First-principles data

1. Al6P5As (Pmm2), using the Ga6P5As cell parameters: r2SCAN average nearest-neighbour interatomic distance 2.368 Å, Al-site bond length averaged over the 4 nearest neighbours 2.376 Å
2. ZnV (P21/m), using the VCu cell parameters: PBEsol average nearest-neighbour interatomic distance 2.400 Å, Zn-site bond length averaged over the 12 nearest neighbours 2.597 Å
3. Zn2PtSr (R-3m), using the SrPtAl2 cell parameters: r2SCAN average nearest-neighbour interatomic distance 2.757 Å, Zn-site bond length averaged over the 6 nearest neighbours 2.625 Å
4. Hg3SSe2 (I-4m2), using the Cd3SSe2 cell parameters: r2SCAN average nearest-neighbour interatomic distance 2.605 Å, Hg-site bond length averaged over the 4 nearest neighbours 2.619 Å
5. CsRbLi4Br6 (C2/m), on the lattice of CsRbLi4Cl6: r2SCAN average nearest-neighbour interatomic distance 2.586 Å, mean first-shell distance ⟨R⟩ for the Br site 2.524 Å
6. Al2In3P4Sb (R3m), biaxially strained by +4.5% in the (0001) plane, cell otherwise fixed: r2SCAN average nearest-neighbour interatomic distance 2.558 Å, min. Sb–1NN distance 2.689 Å, maximum first-shell Sb–neighbour separation r_max 2.762 Å
7. Al2La2TeSe3 (Pm), using the La2Ga2TeSe3 cell parameters: r2SCAN average nearest-neighbour interatomic distance 2.685 Å, mean first-shell distance ⟨R⟩ for the Al site 2.539 Å
8. LiCa2SrN (P4/mmm), using the SrCa2AgN cell parameters: r2SCAN average nearest-neighbour interatomic distance 2.666 Å, Li-site bond length averaged over the 12 nearest neighbours 3.531 Å